DFT results

crystal; space group; system; method; result; measured
PdPtTe₂; #164; -; PBE; "lattice parameter a 4.231 Å; unit-cell parameter c 5.730 Å; mass density 10.41 g cm⁻³; mean nearest-neighbour distance 2.819 Å"; -
Ta3VO10; Amm2; -; PBEsol; "lattice parameter a 7.000 Å; b-axis lattice constant 7.025 Å; unit-cell parameter c 9.275 Å; mass density 5.489 g cm⁻³; mean nearest-neighbour distance 1.821 Å"; -
SiO2; I-4m2; -; PBEsol; "lattice parameter a 7.221 Å; unit-cell parameter c 12.17 Å; mass density 1.572 g cm⁻³; mean nearest-neighbour distance 1.622 Å; shortest interatomic distance involving Si 1.616 Å"; SiO2 (amorphous, fused quartz glass): density 2.2 g/cm³ (293 K)
AgNaO; #123; at 2.5 GPa; PBEsol; "lattice parameter a 3.301 Å; unit-cell parameter c 4.044 Å; mass density 5.535 g cm⁻³; mean nearest-neighbour distance 2.126 Å; ⟨d_NN⟩ (Na site, 4-fold coordination) 2.334 Å"; -
NaBa₂Fe₃O₆; #69; -; PBE+U; "lattice parameter a 8.713 Å; b-axis lattice constant 11.70 Å; unit-cell parameter c 14.71 Å"; -
ordered Sn₀.₅Si₀.₅Ge₂Pb; #38; +1.5% biaxial strain in the (010) plane; r²SCAN; "lattice parameter a 4.350 Å; b-axis lattice constant 8.502 Å; unit-cell parameter c 12.45 Å; mass density 6.141 g cm⁻³; mean nearest-neighbour distance 2.575 Å; min. Sn–1NN distance 2.639 Å"; -
K₂VGe₃O₉; #176; -; PBE+U; "lattice parameter a 7.004 Å; unit-cell parameter c 10.43 Å"; -
TiGeSi; #15; +1.5% uniaxial strain along [100]; PBE; "lattice parameter a 5.008 Å; b-axis lattice constant 8.458 Å; unit-cell parameter c 5.003 Å; mass density 5.372 g cm⁻³; mean nearest-neighbour distance 2.592 Å; min. Si–1NN distance 2.586 Å"; -
InCr₂VO₈; #12; -; PBE+U; "lattice parameter a 9.003 Å; b-axis lattice constant 5.567 Å; unit-cell parameter c 7.696 Å; β (conventional cell) 92.50 °"; -
BaSrRuO₄; #107; -1% biaxial strain in the (001) plane; PBEsol; "lattice parameter a 3.852 Å; unit-cell parameter c 13.18 Å; mass density 6.622 g cm⁻³; mean nearest-neighbour distance 2.156 Å; min. Ru–1NN distance 1.927 Å; longest Ru–neighbour distance in the first coordination sphere 2.119 Å"; -
Li2TaNbO6; R3; at 2.5 GPa; PBE; "lattice parameter a 5.216 Å; unit-cell parameter c 14.21 Å; mass density 5.707 g cm⁻³; mean nearest-neighbour distance 1.948 Å; min. Nb–1NN distance 1.897 Å; longest Nb–neighbour distance in the first coordination sphere 2.131 Å"; -
theta-Ni2Si; P63/mmc; -; PBEsol; "lattice parameter a 3.870 Å; unit-cell parameter c 4.914 Å; mass density 7.580 g cm⁻³; mean nearest-neighbour distance 2.309 Å"; a = 3.797, c = 4.898 Å (NiAs type), density 7.88 g/cm³ (θ, hexagonal, X-ray)